- osmium disulfide(100) surface in Pnnm, no. 58, 13.5 Å film: DFT (r2SCAN) work function Φ 4.9 eV